Formula & Space group & Case & Functional & Remark & Result \\
\hline
TiRhCu2 & I4/mmm & - & HSE06 & - & theoretical band gap E$_g$ 0.00 eV \\
YNi$_2$GeP & I4mm & - & vdW-DF3-opt1 & - & volume 14.7 A^3/atom \\
HfWSi & Ima2 & - & HISS & - & electronic DOS in a window of about ±0.2 eV centered on the Fermi energy 0.327 states/eV per atom \\
CaLuSeS & R3m & - & HSE12s & - & theoretical band gap E$_g$ 0.00 eV \\
Al$_7$P$_5$As$_2$ & R3m & - & SevenNet-l3i5+D3(BJ) (machine-learned potential) & - & Voigt–Reuss–Hill shear modulus 38.24 GPa; Young's modulus (Voigt–Reuss–Hill average) 100.5 GPa; C$_{11}$ 151.7 GPa; C$_{12}$ 65.01 GPa; C$_{13}$ 52.85 GPa; C$_{33}$ 162.8 GPa \\
RbKO$_2$ & C2/c & +2.25% uniaxial strain along [001], other dimensions held & HSE06 & - & mean NN distance 2.115 angstrom; minimum distance from K to its nearest neighbors 2.701 angstrom; distance from potassium to the furthest atom in its first coordination sphere 2.911 angstrom \\
Cs2PtP2 & Cmcm & - & PET-OMAD-S (machine-learned potential) & - & bulk elastic modulus 19 GPa \\
Rb2WOCl5 & I4mm & - & PBEsol & - & electronic DOS in a window of about ±0.2 eV centered on the Fermi energy 0.414 states/eV per atom \\
RuCo2NiSi8 & P4/mmm & +2% biaxial strain in the (001) plane & LDA & - & electronic DOS in a window of about ±0.4 eV centered on the Fermi energy 0.387 states/eV per atom \\
HgGaAlS$_3$Se & P1 & -3% biaxial strain in the (010) plane & HISS & - & theoretical band gap E$_g$ 2.94 eV \\
B$_3$N$_2$As & I$\bar{4}$m2 & - & HSE06 & - & theoretical band gap E$_g$ 1.74 eV \\
Cs2TiBr5I & I4mm & +1% biaxial strain in the (110) plane & r2SCANh+SOC & - & volume 37.2 A^3/atom \\
ScCo$_4$Zn & F$\bar{4}$3m & +4.5% uniaxial strain along [111] & MS-B86bl & - & volume 13.1 A^3/atom \\
Sc2InAlGa2N6 & Pm, #6 & - & PBEsol & - & Voigt–Reuss–Hill shear modulus 121.6 GPa; Young's modulus (Voigt–Reuss–Hill average) 306.6 GPa; frequency of the highest optical mode at Γ in the computed cell 663.3 cm⁻¹; Sc$_2$InGa$_3$N$_6$–Sc$_2$InAl$_3$N$_6$ mixing energy (Pm endmembers as reference) 7.79 meV/atom; Voigt-Reuss-Hill Poisson ratio ν$_{VRH}$ 0.261; longitudinal wave speed c$_L$ in a polycrystal 7.859 km/s \\
Fr2CsHF2 & C2/m & - & r2SCAN+D3(BJ)-ATM & doubtful: it includes the strain energy of another functional's geometry & formation enthalpy -1.97 eV/atom \\
Ca6S5Se & C2/m & -2% uniaxial strain along [100] & GW (G0W0@PBEsol) & - & theoretical min. direct gap 4.478 eV \\